{"formula": "orthorhombic CaPd2Sb", "sg": "Pnma, orthorhombic", "xc": "PET-OMat-S (machine-learned potential)", "polycrystalline shear modulus in the Voigt-Reuss-Hill approximation [GPa]": 25.30, "Young's modulus (Voigt–Reuss–Hill average) [GPa]": 68.51, "ν_VRH": 0.354, "longitudinal wave speed cL in a polycrystal [km/s]": 3.934, "transverse sound velocity vt of the polycrystalline aggregate [km/s]": 1.871, "Debye temperature ΘD from the average sound velocity [K]": 225.3}
{"formula": "orthorhombic Co3Ni", "sg": "Pmmn, orthorhombic", "xc": "DFT (LDA)", "remark": "doubtful: it includes the strain energy of another functional's geometry", "formation energy [eV/atom]": 0.0}